DFT results

Calculations on the (100) surface of LaRh2Ga2 [P4/nmm] (ending in LaRh2Ga2 over LaRh2Ga2) with r2SCAN meta-GGA yield an outer atoms move out from slab middle (La) of -0.20 Å.